SiO$_2$(101) surface in the α-cristobalite phase with a silanol number of 4.9 OH/nm² (single silanols), etch step (*O)3Si(CH3) + HCl(g) → (*O)3SiCl + CH4(g) (HCl replacing CH3), 1.63 nm² supercell; HSE06-D3(BJ)//r2SCAN+rVV10 (remark: not checked against measurements); binding energy of the reactant to the surface (negative if bound): -0.47 eV
Si(100)-(2×1):I with one I per dimer atom, etch step (*Si)2(*SiI)SiI + HF(g) → (*Si)2SiIF + *SiHI (HF breaking the Si-Si dimer bond), 1.18 nm² supercell; HSE06-D3(BJ)//r2SCAN+rVV10 (remark: not checked against measurements; includes the strain of a crowded layer); binding energy of the reactant to the surface (negative if bound): -0.21 eV; reaction energy from separated reactants to product: 0.33 eV
otherwise H-covered Ge(001)-2×1, reaction Si(SiH3)4(g) → Si(SiH3)3* + SiH3* (dissociative adsorption) at the two atoms of one dimer (bare Ge and bare Ge), 2.56 nm² cell; HSE06-D3(BJ)//r2SCAN+rVV10 (remark: not checked against measurements); binding energy before reaction (negative if bound): -0.86 eV; reaction energy relative to the separated reactants: -2.66 eV
β-Si$_3$N$_4$(0001) terminated with 6.0 NH$_2$ and 6.0 NH groups per nm², reaction B-N-H* + BCl3 → B-N-BCl2* + HCl (next cycle's ligand exchange; following N-H* + BCl3 → N-BCl2* + HCl and then N-BCl2* + NH3 → N-BCl(NH2)* + HCl and then N-BCl(NH2)* + NH3 → N-B(NH2)2* + HCl; the grafted B is bonded to one NH of the surface), 1.50 nm² surface cell; r2SCAN+rVV10 (remark: not checked against measurements); initial-state adsorption energy ΔE$_{ads}$ (negative if energetically favourable): -1.58 eV; reaction energy with reactants and products at infinite separation: -0.68 eV; reaction energy from isolated reactants to adsorbed products (before desorption): -1.53 eV; gaseous product desorption energy: 0.85 eV